{"formula": "clean (100) surface of TiN", "case": "N atom (in C4H12HfN2; bonded to 2 C and Hf, and to Ti of the surface) of the adsorbed product of the step Hf(NMe2)3* → Hf(NMe2)2* + NMe2* (earlier: Hf(NMe2)4 dissociates at its bond to NMe2), coverage 0.86 × 10¹⁴ cm⁻²", "xc": "RPBE ΔSCF on r2SCAN+rVV10 geometries", "remark": "not checked against measurements; the program warned about the relaxation's electronic state; the product may have lower forms", "work-function-corrected N 1s BE shift (adsorbate-free surface Φ added) relative to N bonded to 2 C and Hf in gas-phase TDMAHf [eV]": -1.38}
{"formula": "hydroxylated monoclinic HfO2(001), with 7.6 bridging OH per nm², then modified (added HCl: 7.6 per nm²)", "case": "recoil ejection of HCl from the surface, HCl kicked as a whole along the outward surface normal, no covalent bonds to the surface, Cl outermost, 1.06 nm² cell, 0 K", "xc": "r2SCAN+rVV10 on r2SCAN geometries", "remark": "not checked against measurements", "energy cost of removing a neutral HCl group with both fragment and surface held rigid [eV]": 0.54}
{"formula": "zinc blende SiGe", "sg": "F4̄3m, #216", "case": "vanadium interstitial, an ordered alloy, charge +2, spin 3/2, about Td symmetry, nucleus: Si with 4 Ge at 2.39 to 2.47 Å and 1 V at 2.51 Å, 2.51 Å from the atom with the most spin, mean of 4 alike", "xc": "PBEsol on HSE06 geometries", "Voronoi spin population of the atom [electrons]": 0.043}
{"formula": "the aqueous conversion of [Bi(NO3)(OH)(H2O)5]⁺ (distorted pentagonal bipyramidal, singlet, ligand bound by 1 O) to [Bi(NO3)(OH)(H2O)3]⁺ (square pyramidal, singlet, ligand bound by 1 O)", "case": "balanced by liquid water; ligand, in any protonation state: nitrate", "xc": "LC-ωPBE-D3(BJ)/SMD//B3LYP-D4 with no outer waters", "remark": "not checked against measurements", "Gibbs energy change under standard-state conditions at 25 °C [kJ mol⁻¹]": -13.9}
{"formula": "Al atom dissolved interstitially in amorphous Ta₃₆Si₁₄N₅₀", "case": "largest interstitial voids as initial sites, relaxed, arithmetic mean over sites", "xc": "PBEsol on r2SCAN geometries", "remark": "not checked against measurements; a learned potential made the glass; the glass settled further at some sites; an estimate, as the glass settled further at some sites", "E_sol (ref. bulk Al) [eV]": -0.59}
{"formula": "amorphous multicomponent oxide with In, Ga and Zn cations in a mole ratio of 4:1:1", "case": "O atom (bonded to 1 In, 1 Ga and 2 Zn; 3.90 Å from the defect) at interstitial H (charge -1; as a hydroxyl; nearest metals Zn at 2.4 Å, In at 2.7 Å, In at 3.1 Å, Ga at 3.1 Å and Ga at 3.2 Å)", "xc": "HSE06 on r2SCAN geometries", "remark": "such values missed their lab check; a learned potential made the glass; it may ionize in a larger cell; metals trap two of the electrons, and in HSE06 such forms are almost never as stable as charge +1; includes a lasting rearrangement of the glass", "¹⁷O quadrupolar coupling constant C_Q [MHz]": -3.50}
{"formula": "thermal ALD of IrAl on Al/Ir-terminated IrAl(110) from IrCl(CO)3, then Al(CH3)3", "case": "doses: 10 Pa for 2 s then 100 Pa for 10 s, with 5 s purges", "xc": "a mean-field microkinetic model on optB88-vdW//rev-vdW-DF2 (worse than guessing on published processes)", "remark": "this model missed its lab check; growth from the precursor alone may be false; the model has no sink for the precursor's carbon, so any that stays limits growth; saturation is unsure, as dense layers rebuild the surface; unlimited, CVD-like growth from an endless supply of gas, with solid C favoured; not yet steady", "net number of Al atoms deposited per unit area per cycle at 400 °C [atoms/nm²]": 0.32, "net number of Ir atoms deposited per unit area per cycle at 400 °C [atoms/nm²]": 0.32}
{"formula": "near-interface Ga_Al in an a-Al₂O₃/a-InGa₃Zn₂O₈ stack", "case": "1.2 Å deep in the a-Al₂O₃ layer measured from interface 2, bonded to 4 O", "xc": "hybrid DFT (HSE06)", "remark": "one site in one model; shallow levels aren't counted; includes a wider rearrangement of the stack", "stable charge state q for any EF in the a-InGa₃Zn₂O₈ gap [e]": 0.00}
{"formula": "N diffusion along the Cu(111)/Ti-terminated TiN(111) coincidence interface", "case": "4:3 heterointerface supercell, azimuthal angle 30°, misfit strain of -2.4% and -2.4% accommodated in TiN", "xc": "RPBE", "remark": "the same calculation in r2SCAN missed its lab check; an idealized interface", "segregation energy referenced to the solute's lowest-energy site in bulk Cu (negative values favor segregation) [eV]": -2.90}
{"formula": "SiO₂(0001)", "sg": "P3₁21, #152", "case": "α-quartz structure, 16.2 Å slab, cut between atomic planes 0.54 Å apart, with O outermost on both sides, reconstructed in a cell of 4.91 × 8.51 Å, for the O atom 0.28 Å below the outermost atom", "xc": "DFT (r2SCAN)", "remark": "the slab may have begun to change phase, so it may depend on the thickness; the clean faces are a reconstruction, which may need heat to form; may depend on the slab's thickness", "QTAIM atomic charge [e]": -1.62, "minimum O-Si distance [angstrom]": 1.61}
{"formula": "α-Ga2O3 (R-3c) with F on 2.08% of the O sites (1.3×10²¹ cm⁻³)", "case": "periodic array of neutral dopants, at the undoped r2SCAN lattice, no spin-orbit coupling", "xc": "LAK on r2SCAN geometries", "remark": "not checked against measurements", "rms electron–impurity matrix element times supercell volume at momentum transfer 0.70 Å⁻¹, 1.31 eV from the band edge [eV Å³]": 34}
{"formula": "gaseous SeH(NHtBu)", "case": "name: (tert-butylamido)hydridoselenium", "xc": "r2SCAN-D4//ωB97X-D3(BJ)", "remark": "not checked against measurements; the ion is at best metastable", "adiabatic ionization potential [eV]": 7.49}